DFT results

InAlN₂(110) surface (I-42d, tetragonal), thickness t = 6.7 Å / SevenNet-0+D3(BJ) (machine-learned potential) / surface energy 2.00 J/m2
Sn₂WMoS₈ (Pmm2, orthorhombic), Al replacing Sn (site 1 of 2), 1-in-4 replacement / rVV10 / density of states within about 0.4 eV of the Fermi level 0.379 states/eV per atom
CdHgTe₂(110) surface (Pmc2₁, orthorhombic), thickness t = 4.0 Å / r2SCAN / ionization potential 5.38 eV
SnSe2, neutral Sn vacancy in a sheet, 36-atom cell / PBE / work function 5.94 eV
B2 RuSi / PW91 (remark: doubtful: it includes the strain energy of another functional's geometry) / formation energy -0.59 eV/atom [lab value: RuSi (phase not stated): formation enthalpy -67 kJ/mol (298 K)]
Ru₃Pt (Pm-3m, cubic), neutral Pt vacancy, 32-atom host supercell / PBEsol / density of states within about 0.4 eV of the Fermi level 1.142 states/eV per atom
ScSbTe3, sheet / HSE06 (remark: doubtful) / electron affinity 3.27 eV
CdZnSSe (P3m1), neutral Cd vacancy (site 1 of 3), 36-atom cell, from the pure elements / LDA (remark: doubtful: it includes the strain energy of another functional's geometry) / formation energy 3.29 eV
Si₆C₅Ge (P1, triclinic), As replacing Ge, 1-in-4 replacement / PBEsol / density of states within about 0.4 eV of the Fermi level 0.099 states/eV per atom
In₂Ga₃AlN₆ (Cm, monoclinic) / PBE / lattice constant a 12.28 Å / lattice constant b 3.305 Å / lattice constant c 7.861 Å
Mo₄S₃Se₃Te₂ (Pm, monoclinic), neutral Se vacancy (site 1 of 3), 24-atom host supercell, chemical potentials taken from the elemental phases / rSCAN (remark: doubtful: it includes the strain energy of another functional's geometry) / formation energy 2.67 eV
PbSn₃O₄ (Pmm2, orthorhombic), freestanding sheet, layer count 1 / PBE+D3(BJ) / mean distance to the nearest neighbour 2.222 Å / height between the outermost atoms 2.434 Å / lattice constant a 4.082 Å / lattice constant b 7.284 Å
Co2NiSi6 (P-3m1), (10-10) surface, 9.9 Å film / PBE / surface energy 1.81 J/m2
MoSeTe (P-3m1, trigonal), freestanding sheet, 4-layer-thick film / HSE06@PBE / ionization potential 4.29 eV
MgCdS₂ (R-3m, rhombohedral) / GLLB-SC / theoretical smallest direct gap 3.034 eV
Rh(110) surface (Fm-3m, cubic), thickness t = 8.0 Å / PBEsol / mean distance to the nearest neighbour 2.565 Å / distance between the film's outermost nuclei 6.433 Å / shortest distance between two atoms 2.541 Å
HgMg₃S₂Te₂(11-20) surface (P3m1, trigonal), thickness t = 10.8 Å / WC (remark: doubtful: it includes the strain energy of another functional's geometry) / surface energy 0.30 J/m2
NbN, thin film exposing the (11-20) face, ≈8 Å thick, Nb → Hf substitution at the outermost Nb sites / r2SCAN+SOC / work function 4.05 eV
VW₃(010) surface (Cmmm, orthorhombic), thickness t = 11.1 Å / r2SCAN+SOC / work function 4.89 eV
In₅GaSe₆ (Cm, monoclinic) / SevenNet-l3i5+D3(BJ) (machine-learned potential) / formation energy -0.49 eV/atom
W₃MoS₅TeSe₂ (Pm, monoclinic) / rev-vdW-DF2 / mean distance from Se to its 3 nearest neighbours 2.547 Å / mean distance from Te to its 3 nearest neighbours 2.718 Å
Rb₆PAs(11-20) surface (P-6m2, hexagonal), thickness t = 6.1 Å / PBE / electron affinity 1.94 eV
ScAlN₂ (P-4m2, tetragonal) / r2SCANh / theoretical widest gap near the Fermi level 3.340 eV / theoretical gap between filled and empty levels 3.340 eV
Co₂GeSi(100) surface (C2/m, monoclinic), thickness t = 5.8 Å / PBEsol (remark: doubtful: it includes the strain energy of another functional's geometry) / surface energy 2.05 J/m2